{"compound": "BaV2P2", "space_group": "I4/mmm", "system": "S substituting for P, 1 in 10", "method": "PBEsol", "substitution energy [eV]": -0.85}
{"compound": "intermetallic Rh3Ga(111) slab", "space_group": "No. 221", "system": "13.1 Å thin film", "method": "AM05", "density of states within about 0.2 eV of the Fermi level [states/eV per atom]": 1.327}
{"compound": "MnCl2Br2", "space_group": "No. 2", "system": "Bi_{Mn} center, 1 out of 6", "method": "LDA", "remark": "doubtful", "computed widest gap near the Fermi level [eV]": 0.368}
{"compound": "GeO2(100) slab", "space_group": "No. 12", "system": "13.7 Å thin film", "method": "PBEsol", "surface energy [J/m2]": 0.82}
{"compound": "Hf2TaNbGe2 (hafnium tantalum niobium germanide)", "space_group": "No. 71", "system": "Ti_{Hf} center, 1 out of 10", "method": "HSE06", "density of states within about 0.4 eV of the Fermi level [states/eV per atom]": 0.357}
{"compound": "Zr3S3Se2Te", "space_group": "P3m1", "system": "P substituting for Se (site 2 of 2), 25% P", "method": "HISS", "density of states within about 0.4 eV of the Fermi level [states/eV per atom]": 0.127}
{"compound": "intermetallic Zr2Pd9Ag", "space_group": "No. 123", "system": "Zn_{Pd} center (site 3 of 4), 1 out of 18", "method": "PBEsol", "lattice constant a [Å]": 3.990, "lattice constant c [Å]": 11.66, "mean distance from the doped site to its 12 nearest neighbours [Å]": 2.762, "change in volume per atom [%]": -0.043}
{"compound": "Rh2ZnIn5", "space_group": "P42/m", "system": "(001) surface, 3.6 Å film", "method": "r²SCAN", "density of states within about 0.2 eV of the Fermi level [states/eV per atom]": 0.684}
{"compound": "CdSbI", "space_group": "No. 11", "system": "freestanding sheet, 1L", "method": "HSE06+D3(BJ)", "electron affinity [eV]": 4.60}
{"compound": "Rb2CuCl2Br2", "space_group": "Cmce", "system": "(001) surface, 7.1 Å film", "method": "r²SCAN", "ionization potential [eV]": 6.39}
{"compound": "CdNiF4 (cadmium nickel fluoride)", "space_group": "No. 65", "system": "(100) surface plane, 10.4 Å thin film", "method": "N12-SX", "largest spin moment on one atom [μB]": 1.798}
{"compound": "intermetallic CaFe2Al3", "space_group": "No. 63", "system": "Al_{Fe}^{×} center, 24-site supercell", "method": "WC", "density of states within about 0.4 eV of the Fermi level [states/eV per atom]": 0.634, "spin polarisation near the Fermi level [%]": -21.18, "net spin moment of the cell [μB]": 9.987, "largest spin moment on one atom [μB]": 1.812}
{"compound": "Si3C4", "space_group": "No. 44", "system": "N_{C} center (site 6 of 8), dopant: N, 6.25%", "method": "LDA", "density of states within about 0.4 eV of the Fermi level [states/eV per atom]": 0.101}
{"compound": "ScAs (scandium arsenide)", "space_group": "No. 194", "system": "As_{i}^{×} center, 32-site supercell", "method": "AM05", "density of states within about 0.4 eV of the Fermi level [states/eV per atom]": 0.242}
{"compound": "ScPt2Ga7", "space_group": "Fmmm", "system": "Si substituting for Ga (12-fold site), 1 in 21", "method": "PBEsol", "substitution energy [eV]": 0.46}
{"compound": "KMgCuS2 (potassium magnesium copper sulfide)", "space_group": "No. 13", "system": "v_{Cu}^{×} center, 40-site supercell", "method": "r2SCAN+D3(BJ)", "net spin moment of the cell [μB]": 1, "largest spin moment on one atom [μB]": 0.353}
{"compound": "Na2AgTlF6 (sodium silver thallium fluoride)", "space_group": "No. 146", "system": "Tl_{Na}^{×} center (site 2 of 2), 30-atom host supercell, chemical potentials taken from the elemental phases", "method": "vdW-DF3-opt2", "formation energy [eV]": 2.18}
{"compound": "intermetallic Mg3TiNi4(110) slab", "space_group": "No. 123", "system": "10.5 Å thin film", "method": "HSE06", "density of states within about 0.2 eV of the Fermi level [states/eV per atom]": 0.446}
{"compound": "Pt4S2Se3Te3", "space_group": "Pm", "system": "I substituting for Te (site 2 of 3), 16.7% I", "method": "r2SCAN+D3(BJ)", "lattice constant a [Å]": 5.275, "lattice constant b [Å]": 3.811, "lattice constant c [Å]": 13.16, "mean distance from the doped site to its 3 nearest neighbours [Å]": 2.735, "change in volume per atom [%]": 1.842}
{"compound": "Cd3Hg5Te8 (cadmium mercury telluride)", "space_group": "No. 8", "system": "P_{Te} center (site 6 of 8), 1 out of 16", "method": "r²SCAN", "lattice constant a [Å]": 30.31, "lattice constant b [Å]": 4.607, "lattice constant c [Å]": 7.952, "mean distance from the doped site to its 4 nearest neighbours [Å]": 2.492, "change in volume per atom [%]": -2.429}
{"compound": "UFe2Si2 (uranium iron silicide)", "space_group": "No. 139", "method": "SOGGA", "density of states within about 0.2 eV of the Fermi level [states/eV per atom]": 0.779, "spin polarisation near the Fermi level [%]": -10.34, "largest spin moment on one atom [μB]": 0.386}
{"compound": "PtTe (platinum telluride)", "space_group": "No. 166", "system": "Se_{Te} center, 1 out of 26", "method": "PET-OMat-S (machine-learned potential)", "remark": "doubtful: it includes the strain energy of another functional's geometry", "substitution energy [eV]": 0.10}
{"compound": "intermetallic La2Ir(10-10) slab", "space_group": "No. 164", "system": "10.9 Å thin film", "method": "HSE06", "work function [eV]": 2.59}
{"compound": "Cs2HfCl4Br2(100) slab", "space_group": "No. 12", "system": "19.1 Å thin film", "method": "WC", "remark": "doubtful: it includes the strain energy of another functional's geometry", "surface energy [J/m2]": 0.08}